compound	space group	functional	result
AsTe	Fm-3m, cubic	r²SCAN+rVV10	phonon free energy at 50 K 17 meV per atom; phonon free energy at 100 K 9 meV per atom; phonon free energy at 200 K -21 meV per atom; phonon free energy at 298 K -63 meV per atom; phonon free energy at 600 K -236 meV per atom; phonon free energy at 1000 K -526 meV per atom
AlSiP	P3m1	DFT (r2SCAN)	1D u_rms(Al) at 0 K 0.051 Å; 1D u_rms(Si) at 0 K 0.049 Å; 1D u_rms(P) at 0 K 0.048 Å